Computed values

Calculations on sidorenkite (Na3Mn(CO3)(PO4)) with r²SCAN+U yield a hole effective mass along b of 35 m₀.

With r²SCAN, we obtain for BaGaSnH (space group P3m1) a ratio of bulk to shear moduli (K/G) of 1.28, a longitudinal elastic wave velocity (vl) of 3.90 km/s, a transverse wave speed cT of 2.41 km/s, an average sound velocity of 2.66 km/s, a T_Debye of 273 K and a κ_min of 0.58 W/m·K.

Calculations on InSn2Sb3 (space group I4/mmm) with r²SCAN+rVV10 yield an In–Sb nearest-neighbor distance of 3.03 Å and a Sn–Sb nearest-neighbor distance of 3.03 Å.

Calculations on La6CoIr2Pd (space group R3) with r²SCAN yield an electronic DOS at the Fermi energy of 0.68 per eV per atom.

Calculations on Ho2PdGe6 (space group Amm2) with r²SCAN yield a germanium 4p occupation number per atom of 2.7 and a germanium 4p band centre (filled states only, Fermi level at zero) of -3.45 eV.

With HSE06, we obtain for LiAg2NpS4 (space group P2/m) a computed electronic band gap of 0.16 eV.

With r²SCAN, we obtain for Co6NiAs4 (space group P-6m2) a shear elastic modulus of 66.9 GPa, a modulus of elasticity of 176 GPa, a Poisson's ratio of 0.32, a density of 8.73 g cm⁻³, a bulk modulus −V(∂P/∂V) of 161 GPa and a universal anisotropy factor AU of 0.10.

Calculations on Ba5Ti2As6 (space group Pbam) with r²SCAN+rVV10 yield a Ti–As nearest-neighbor distance of 2.41 Å and a Ba–As nearest-neighbor distance of 3.21 Å.

Calculations on Mn2GaCrO6 (space group P1) with r²SCAN+U yield an electron effective mass mn* (density of states) of 6.3 m₀, a conduction band effective density of states Nc at room temperature of 4e+20 cm⁻³, a spacing of the two lowest conduction bands in the spin channel of the CBM of 0.15 eV, a mh of 6.5 m₀, a density of states effective mass of holes of 12 m₀ and a NV (300 K) of 1e+21 cm⁻³.

With r²SCAN, we obtain for Y5Co19 (space group R-3m) an average volume per atom of 14.2 A^3/atom.

With r²SCAN, we obtain for CaMnRhSi2 (space group I-4m2) an electric field gradient Vzz at Ca of -1.30 ×10²¹ V/m², an EFG asymmetry (Ca) of 0.00, an unsigned quadrupole coupling constant (QCC) of Ca of 1.28 MHz, a highest nuclear quadrupole resonance frequency of calcium of 0.275 MHz, an electric field gradient Vzz at Mn of 1.18 ×10²¹ V/m² and an EFG asymmetry (Mn) of 0.00.

Calculations on VPd5Pt6 (space group Immm) with r²SCAN yield an electronic density of states N(EF) with SO coupling of 1.25 per eV per atom.

Calculations on Cu3TaTe4 (space group P-43m) with r²SCAN+rVV10 yield an avg. Bader vol. (Cu) of 15.9 Å³, an avg. Bader vol. (Ta) of 16.3 Å³ and an avg. Bader vol. (Te) of 35.4 Å³.

With r²SCAN, we obtain for Mg4Au2In (space group R-3m) a heat of formation of -0.41 eV atom⁻¹.

Calculations on Mo2IrPt (space group Pmm2) with r²SCAN yield a second-order elastic constant C44 of 166 GPa, a second-order elastic constant C55 of 157 GPa and a second-order elastic constant C66 of 167 GPa.

Calculations on CsNiMnCl6 (space group C2) with r²SCAN+U+rVV10 shifted to the HSE06 gap yield a static refractive index n(0) of 1.82, an ε∞ of 3.33, a real part of the complex refractive index at 589 nm of 1.97, a long-wavelength birefringence of 0.221, a Δn at 589 nm of 0.523 and an absorption threshold for vertical transitions at α = 1 μm⁻¹ of 1.83 eV.